First-principles data

DFT-HSE06 gives a (100)-oriented surface of SrSeO₃ (strontium selenite) (#62) (12.5 Å slab) an electron affinity of 1.25 eV.